Simulation summary

orthorhombic silicon ditelluride [Ibam]
functional: rev-vdW-DF2
density: 4.67 g/cm³
energy above competing phases: 43 meV/atom
lab value: SiTe2 (CdI2 type, P-3m1): density = 4.39 g/cm³ (pycnometry)